[PET-OMAD-S (machine-learned potential)] VTi2C2N (P-3m1): lowest zone-center optical phonon frequency (negative if imaginary) = 197.5 cm^-1
[LDA (VWN)] VWCrN₃ (#156), in the TaWCrN₃ lattice: electronic DOS in a window of about ±0.2 eV centered on the Fermi energy = 0.620 states/eV per atom